Computed values

Compound & Case & Theory & Remark & Result \\
\hline
elementary step COOH* → CO2* + H* on the Si-terminated (011) surface of PtSi (axes b < a < c) & - & r²SCAN+rVV10//rev-vdW-DF2 & not checked against measurements & reaction energy with each species adsorbed separately -0.73 eV \\
a-HfO2 with a surface OH coverage of 6.7 per nm² & reaction [C6H13S]* + HfCp(NMe2)3 → NMe2* + [C6H13S]Hf(C5H5)(NMe2)2 (HfCp(NMe2)3 = (cyclopentadienyl)tris(dimethylamido)hafnium) at a full inhibitor layer of hexanethiol (bound by HexSH + OH* → C6H13S* + H2O; 4.2 per nm²), cell footprint 1.19 nm² & rev-vdW-DF2//r²SCAN+rVV10 & not checked against measurements; in the adsorbed product the ligand only bridges to the surface; one patch of a glass that a learned potential made; other bonds change too & final-state energy with products adsorbed, relative to reactants at infinite separation 2.33 eV \\
Si(100)-(2×1), with one F on each dimer atom & etch step (*Si)2(*SiF)SiF + F2(g) → (*Si)2SiF2 + *SiF2 (F2 breaking the Si-Si dimer bond; biaxially strained by -2%), 1.14 nm² cell & r²SCAN+rVV10 & not checked against measurements & E_rxn (product minus isolated reactants) -8.41 eV \\
bare (111) face of copper & reaction [C2H4S]H* + RuO4 → [C2H4S]ORuO2(OH)* at a full inhibitor layer of ethanethiol (bound by EtSH → C2H5S* + ½ H2; 6.1 per nm²), cell footprint 1.48 nm² & optB88-vdW//r²SCAN+rVV10 & not checked against measurements; a product has no bond to the surface, and might desorb; other bonds change too & final-state energy with products adsorbed, relative to reactants at infinite separation -1.45 eV \\
the reaction Co(tmeda)* → Co* + tmeda* on Al/Co-terminated CoAl(110) & tmeda: tetramethylethylenediamine & RPBE//rev-vdW-DF2 & this method puts whole depositions too far uphill; may include the slab's own magnetism; the program warned about an electronic state & reaction energy with each species adsorbed separately 1.17 eV \\
H-terminated Si0.5Ge0.5(100)-(2×1) (one H per dimer atom) & reaction Ge-H* + Hf(NMe2)4 → Ge-Hf(NMe2)3* + HNMe2 (Hf(NMe2)4 = tetrakis(dimethylamido)hafnium), cell footprint 1.22 nm² & r²SCAN+rVV10 & not checked against measurements; one random arrangement of the alloy & final-state energy with products adsorbed, relative to reactants at infinite separation -1.06 eV; E(separated products) − E(separated reactants) -0.33 eV; ΔE_r for non-interacting reactants going to non-interacting products, with the surface annealed -0.46 eV; desorption energy of the gaseous by-product 0.73 eV \\
amorphous MoO3 with 4.1 OH/nm² (model of the native oxide on Mo) & reaction OH* + aniline → NHPh* + H2O, cell footprint 1.46 nm² & HSE06-D3(BJ)//r²SCAN+rVV10 & not checked against measurements; one patch of a glass that a learned potential made & E(separated products) − E(separated reactants) -0.25 eV \\
AlH(CH3)Cl* → AlH(CH3)* + Cl* on the Al-terminated Al3Ta(110) surface & - & rev-vdW-DF2 & this method puts whole depositions too far uphill & reaction energy with each species adsorbed separately 0.45 eV \\
CH2CH* → CH2C* + H* on Co(0001) & - & rev-vdW-DF2 & not checked against measurements & reaction energy with each species adsorbed separately -0.31 eV \\
reaction cyclo[C(CF3)CHC(CF3)OSiHO]* → SiHOC(CF3)(CHC(CF3)(O))* on Ir(211) & - & optB88-vdW//rev-vdW-DF2 & not checked against measurements & reaction energy with each species adsorbed separately 0.62 eV \\
Ti(CH3)* -> Ti(CH2)* + H* on γ-TiAl(110) with Al termination & - & RPBE//rev-vdW-DF2 & this method puts whole depositions too far uphill; may include the slab's own magnetism & reaction energy with each species adsorbed separately -0.01 eV \\
CH2NH* → CH2N* + H* on Ni(111) & - & optB88-vdW//rev-vdW-DF2 & not checked against measurements & reaction energy with each species adsorbed separately -0.54 eV \\
OH-terminated amorphous SiO2 (4.1 OH/nm²) & reaction O-H* + O-W(NtBu)2(NMe2)* → (O)2W(NtBu)2* + HNMe2 (later ligand exchange; following O-H* + W(NtBu)2(NMe2)2 → O-W(NtBu)2(NMe2)* + HNMe2; the grafted W is bonded to one O of the surface), cell cross-section 1.45 nm² parallel to the surface & rev-vdW-DF2//r²SCAN+rVV10 & not checked against measurements; may be largely strain; one patch of a glass that a learned potential made & net reaction energy to the desorbed, separated products 0.72 eV; energy change of reaction up to the adsorbed products 0.01 eV; desorption energy of the gaseous product 0.71 eV \\
reaction MoCp(CO)(NO)* → Mo(CO)(NO)* + (Cp)* on Mo(110) & - & optB88-vdW//rev-vdW-DF2 & this method puts whole depositions too far uphill & reaction energy with each species adsorbed separately 0.43 eV \\
CH3CCCCH2* → CH3CC* + CH2C* on Al/Rh-terminated RhAl(110) & - & r²SCAN+rVV10//rev-vdW-DF2 & not checked against measurements & reaction energy with each species adsorbed separately 0.26 eV \\
H2* + Cl* → H* + HCl* on Ni2Si(100) (δ phase, Ni termination, cell axes b < a < c) & - & optB88-vdW//rev-vdW-DF2 & not checked against measurements & reaction energy with each species adsorbed separately 1.12 eV \\
glassy phosphosilicate network of composition Si32P4O74 with 0.125 P atoms per Si & reaction P-O + HF → P-F + H-O of one molecule with one P-O bond, site selected for a low-lying product state, P–O distance 1.59 Å, first shell of 4 O for the attacked P and 2 P for the leaving O, P–O–P = 132° & r²SCAN on r²SCAN+rVV10 geometries & the same calculation in r2SCAN+rVV10 missed its lab check on reaction energies; the glass is a bond-switching model & ΔE_rxn (vs. free molecule + empty glass, negative = favourable) -0.58 eV \\
reaction cyclo[CH(SiH2)CHCHCHCH]* → (Cp)* + SiH2* on Si-terminated NbSi2(10-12) & - & RPBE//rev-vdW-DF2 & not checked against measurements & reaction energy with each species adsorbed separately -0.04 eV \\
amorphous Si3N4, surface groups: 4.3 NH2/nm² + 4.3 NH/nm² & reaction [C2H3O2]* + Hf(OiPr)4 → OiPr* + [C2H3O2]Hf(OiPr)3 (Hf(OiPr)4 = tetraisopropoxohafnium) at a full inhibitor layer of acetic acid (bound by AcOH + NH2* → C2H3O2* + NH3; 4.3 per nm²), less one molecule per cell,, cell footprint 1.16 nm² & HSE06-D3(BJ)//r²SCAN+rVV10 & not checked against measurements; its edge-sharing tetrahedra may be unusually reactive; one patch of a glass that a learned potential made; the slab has a lower form & final-state energy with products adsorbed, relative to reactants at infinite separation -1.15 eV; E(separated products) − E(separated reactants) -0.40 eV \\
clean InN(0001)-2×2 with In adatoms & reaction SiH4(g) → SiH3* + H* (dissociative adsorption; SiH3 goes to the In adatom and H to the In rest atom) at an adatom and the nearest rest atom (bare In and bare In), 1.30 nm² cell & r²SCAN+rVV10 & not checked against measurements; other bonds change too & energy change on going from the separated reactants to the product -0.72 eV \\
dissociation of adsorbed CH3NC(CH2)NCH3 into adsorbed CH3NCNCH3 and CH2 on the Si-terminated CoSi2(111) surface & - & rev-vdW-DF2 & not checked against measurements & reaction energy with each species adsorbed separately 0.06 eV \\
HI* + O* → OH* + I* step on the Si-terminated (111) facet of NiSi2 & - & optB88-vdW//rev-vdW-DF2 & not checked against measurements & reaction energy with each species adsorbed separately -2.11 eV \\
c-[CH(O)CHCH2CH2CHCH]* + O* → c-[CH(O)CHCH2CHCHCH]* + OH* on Rh(211) & - & optB88-vdW//rev-vdW-DF2 & not checked against measurements & reaction energy with each species adsorbed separately -0.63 eV \\
SiH3CH2CHCH2* → CH2CHCH2* + SiH3* on Co/Si-terminated CoSi(100) & - & RPBE//rev-vdW-DF2 & not checked against measurements & reaction energy with each species adsorbed separately -0.10 eV \\